[r2SCAN meta-GGA] Nb2WReSe8 (#25), bismuth-for-rhenium substitution, 1 out of 4 (remark: doubtful: it includes the strain energy of another functional's geometry): substitution energy = 0.72 eV
[r2SCAN+rVV10] rhombohedral Bi2Se3 (R-3m), Co substituting for Bi, 1 in 14: substitution energy = 1.53 eV
[r2SCAN+rVV10+SOC] ordered CdS0.75Te0.25 (#8), bromine-for-tellurium substitution, 1 out of 4 (remark: doubtful: it includes the strain energy of another functional's geometry): substitution energy = 0.05 eV
[PET-OMat-S (machine-learned potential)] Ga2AlAs3 (#9), tellurium-for-arsenic substitution (site 3 of 3), 1 out of 24: substitution energy = 0.33 eV
[SevenNet-l3i5+D3(BJ) (machine-learned potential)] Cs2AgBiBr6 (Fm-3m), Mg substituting for Bi, 1 in 4: substitution energy = -1.73 eV
[r2SCAN+D4] Cd2Hg3Zn2Te7 (#1), gold-for-mercury substitution (site 3 of 3), 1 out of 6 (remark: doubtful: it includes the strain energy of another functional's geometry): substitution energy = 0.83 eV
[r2SCAN meta-GGA] CuPN2 (#122), bismuth-for-phosphorus substitution, 1 out of 8: substitution energy = 5.92 eV
[r2SCAN+D3(BJ)-ATM+SOC] La2Au4Al3Si (#115), palladium-for-gold substitution (site 1 of 3), 1 out of 16 (remark: doubtful: it includes the strain energy of another functional's geometry): substitution energy = -0.21 eV
[PET-OMat-S (machine-learned potential)] zinc-blende BAs, mercury-for-boron substitution, 1 out of 16: substitution energy = 2.99 eV
[PET-MAD-S 1.6 (machine-learned potential)] NbRhNi2 (Pmmn), Pd substituting for Rh, 1 in 8: substitution energy = 0.32 eV
[r2SCAN meta-GGA] In2AlP3 (#20), tin-for-indium substitution (site 1 of 2), 1 out of 8 (remark: doubtful): substitution energy = 1.45 eV
[MACE-MPA-0 (machine-learned potential)] NiZnAs (#216), cobalt-for-nickel substitution, 1 out of 8: substitution energy = 0.37 eV
[PET-MAD-S 1.6 (machine-learned potential)] CuGaSiSe4 (I-4), Cd substituting for Ga, 1 in 5: substitution energy = 0.51 eV
[PET-MAD-S 1.6 (machine-learned potential)] NbMoSi2C4 (P3m1), Al substituting for Mo, 1 in 4: substitution energy = -1.25 eV
[r2SCAN+rVV10+SOC] Ta3Al2C (#213), beryllium-for-aluminum substitution, 1 out of 8 (remark: doubtful: it includes the strain energy of another functional's geometry): substitution energy = 0.53 eV
[DFT-LDA] wurtzite MgSe, iodine-for-selenium substitution, 1 out of 36 (remark: doubtful: it includes the strain energy of another functional's geometry): substitution energy = 1.79 eV
[r2SCAN+rVV10] Sr3Al2As4 (#15), cadmium-for-aluminum substitution, 1 out of 8 (remark: doubtful: it includes the strain energy of another functional's geometry): substitution energy = 1.51 eV
[MACE-MPA-0 (machine-learned potential)] Ga4N3As (#8), lead-for-gallium substitution (next to 3 N), 1 out of 16: substitution energy = 2.25 eV
[r2SCAN+SOC] Nb3Au (#223), rhodium-for-gold substitution, 1 out of 8: substitution energy = -0.66 eV
[DFT (PBEsol)] GdV4Mn3O12 (#204), cobalt-for-manganese substitution, 1 out of 6: substitution energy = 1.42 eV
[DFT (PBEsol)] rock-salt InN, gallium-for-indium substitution, 1 out of 16: substitution energy = -0.18 eV
[r2SCAN meta-GGA] Ta8V (#139), hafnium-for-tantalum substitution (14-fold site), 1 out of 24: substitution energy = 0.35 eV
[HSE06 hybrid DFT] pyrite-type GeN2, bromine-for-germanium substitution, 1 out of 8 (remark: doubtful: it includes the strain energy of another functional's geometry): substitution energy = 9.37 eV
[HSE06 hybrid DFT] A15 Mo3Al (#223), titanium-for-aluminum substitution, 1 out of 8 (remark: doubtful: it includes the strain energy of another functional's geometry): substitution energy = 0.90 eV